First-principles data

Task: estimate the r²SCAN on r²SCAN+rVV10 geometries result for a surface Co atom (bonded to H and 9 Co, and to N of the adsorbate; 0.2 Å above the adsorbate-free surface's top heavy atom) beside the adsorbed product of the step NMe2* → MeN=CH2* + H* (earlier: NMe2 is adsorbed alone) on bare Co(0001) (coverage 1.19 per nm²) (remark: the product may have lower forms).
Answer: Bader charge of Co (ground state) 0.26 e, Bader charge of Co (with the core hole, counting its charge) 0.12 e, local spin moment of Co (ground state) 1.80 μB and local spin moment of Co (with the core hole) 0.49 μB